Task: estimate the r2SCAN+rVV10 result for adsorbed SiH3Cl on bare Cu(111) (adsorbed as the whole molecule, 1.14 per square nanometre) (remark: this method missed its lab check; at best metastable, as a reacted form is lower in r2SCAN+rVV10).
Answer: adsorption energy (negative if bound) -0.73 eV

Q: What does r2SCAN+rVV10 give for an individual Sb atom on the (110) surface of Mo (remark: this method missed its lab check on barriers)?
A: The hopping diffusion barrier in the easiest direction is 0.617 eV.

Task: estimate the r2SCAN on r2SCAN+rVV10 geometries result for a surface Ru atom (bonded to 6 Al and 4 Ru, and to Cl and W of the adsorbate; 0.2 Å above the adsorbate-free surface's top heavy atom; one of 2 alike) beside reacted WOCl4 (split into Cl3OW (on Al and Ru) and Cl (on Al and Ru)) on pristine RuAl(110) (adsorbate coverage of 1.00 per nm²) (remark: other products may be lower).
Answer: Bader charge of Ru (ground state) -1.43 e and Bader charge of Ru (with the core hole, counting its charge) -1.34 e

Task: estimate the HSE06 on r2SCAN+rVV10 geometries result for polar o-Hf0.5Zr0.5O2 with 6.25% of the cations replaced by Ga and 1.56% of the O sites left vacant as compensation (Hf15Zr15Ga2O63 SQS (one configuration), (001) film strained biaxially by -2%, collective polarization reversal, anions crossing the cation planes, Pbcm-mediated).
Answer: theoretical band gap (at the transition state) 4.93 eV